Simulation summary

HfZrO4 (Pc), Mg on Hf's site next to N on O's site, polar orthorhombic phase, Hf and Zr in alternate (001) planes, charge +2, spin 1/2, on the O site with 2 Hf and 1 Zr at a mean 2.11 Å, about C1 symmetry, nucleus: N with 2 O at 1.34 to 1.36 Å, 1 Mg at 2.30 Å and 1 Hf at 2.31 Å, part of the defect and with the most spin
functional: r2SCAN on HSE06 geometries
remark: in a test radical the isotropic part was over 25% off the all-electron value
isotropic ¹⁴N hyperfine coupling a: 49.2 MHz
axial ¹⁴N hyperfine coupling b (A∥ = a + 2b): 36.5 MHz

alpha-aluminum oxide (#167), La_Al-Hf_Al complex, charge +2, spin 1/2, about C1 symmetry, nucleus: La with 11 O at 2.13 to 3.06 Å, part of the defect, 4.13 Å from the atom with the most spin
functional: PBEsol on HSE06 geometries
net spin on the atom (in its Voronoi cell): 0.041 electrons

clean InP(111)A-(2×2) surface, neutral Zn atom on In's site, surface cell area 1.80 nm²
functional: r2SCAN+rVV10
remark: a carrier lies partly on the slab's underside
Bader charge of the Zn atom (in the top atomic layer): 0.60 e
Bader charge of the Zn atom (in the third atomic layer): 0.66 e
Bader charge of the Zn atom (in the fifth atomic layer): 0.69 e

water-induced Sn–N bond breaking at an oxidized tin nitride surface under aqueous conditions (cluster model: SnF₃-NHSn(OH)₃), hydrolyzed in pure water, 3 more waters included explicitly
functional: ωB97M-V/SMD//B3LYP-D4
remark: this method missed its lab check; includes the metal's uptake of water; the metal may hold too few waters; forms with a further bridge, which can be much lower, were left out
electronic energy of the reactant complex relative to the separated reactants: -252.7 kJ/mol
electronic energy of the transition state relative to the separated reactants (Sn-N breaks): -170.2 kJ/mol
electronic energy of the product complex relative to the separated reactants: -255.0 kJ/mol

reaction Rh(CH2CHCHCH2)(Cp)* + O* → Rh(CH2CHCHCH)(Cp)* + OH* on Rh(111)
functional: harmonic transition-state theory on rev-vdW-DF2
remark: this method missed its lab check on barriers; an adsorbate's ring lies on the surface, and has nearly left its metal
log10 of the forward rate constant in s⁻¹ (200 °C, per site at unit coverages): -1.6
log10 of the forward rate constant in s⁻¹ (300 °C, per site at unit coverages): 0.9
log10 of the forward rate constant in s⁻¹ (400 °C, per site at unit coverages): 2.6

niobium trialuminide (#139), Sc_Al defect, lowest of the nonequivalent sites, elemental-reference or zero-vacancy-energy bounds for the rich limits, equilibrium with other compounds disregarded
functional: optB86b-vdW on r2SCAN geometries
remark: not checked against measurements
solution energy (Nb-rich, Sc from bulk Sc): -0.06 eV
solution energy (Al-rich, Sc from bulk Sc): 0.50 eV

a Ga dangling bond (backed by three N) with Ge in place of the Ga near the interface of SiO2 on the polar faces of GaN, 0.6 Å into the GaN from interface 1, the Ga face, (0001), of GaN against SiO2
functional: HISS
remark: one site in one model; a hybrid's energy for a metal is a doubtful reference; not checked against measurements
passivation reaction energy (negative if exothermic) exchanging atoms with Ge and α-Ga (Fermi level at mid-gap of GaN): 1.38 eV

amorphous In-Ga oxide (In:Ga = 3:1), O atom (bonded to 4 In; 2.83 Å from the defect) at an O vacancy (charge +2; the missing O was bonded to 3 In and 1 Ga; nearest metals In at 2.2 Å, Ga at 2.2 Å, In at 2.3 Å, In at 2.5 Å and In at 3.3 Å)
functional: HSE06 on r2SCAN geometries
remark: such values missed their lab check; a learned potential made the glass; the structure isn't a minimum in HSE06
quadrupole coupling C_Q of ¹⁷O: 2.31 MHz